Crystal; Symmetry; System; Functional; Remark; Result
CrCd3; Pm-3m; -; WC; not the ground state; "elastic stiffness constant C12 67.73 GPa; elastic stiffness constant C44 44.43 GPa; highest spin magnetic moment among all atomic sites 3.927 Bohr magnetons; Poisson's ratio from the Hill-averaged bulk and shear moduli 0.346; polycrystalline longitudinal sound velocity 3.587 km s⁻¹; transverse sound velocity v_t of the polycrystalline aggregate 1.739 km s⁻¹"
Rh2CoGe; I4/mmm; -; PBEsol; -; "elastic stiffness constant C12 179.3 GPa; elastic stiffness constant C13 207.4 GPa; elastic stiffness constant C33 314.6 GPa; elastic stiffness constant C44 120.2 GPa; highest spin magnetic moment among all atomic sites 1.648 Bohr magnetons; Poisson's ratio from the Hill-averaged bulk and shear moduli 0.336"
CuCoSe₂; P4̄m2, tetragonal; -; rVV10; not the ground state; "elastic stiffness constant C12 13.85 GPa; elastic stiffness constant C13 19.18 GPa; elastic stiffness constant C33 39.44 GPa; elastic stiffness constant C44 9.44 GPa; highest spin magnetic moment among all atomic sites 1.555 Bohr magnetons; Poisson's ratio from the Hill-averaged bulk and shear moduli 0.292"
RhCoHgAl; F-43m; on the lattice of RhCoZnAl; r2SCAN; -; "elastic stiffness constant C12 312.9 GPa; elastic stiffness constant C44 114.0 GPa; highest spin magnetic moment among all atomic sites 0.630 Bohr magnetons; Poisson's ratio from the Hill-averaged bulk and shear moduli 0.400; polycrystalline longitudinal sound velocity 5.761 km s⁻¹; transverse sound velocity v_t of the polycrystalline aggregate 2.350 km s⁻¹"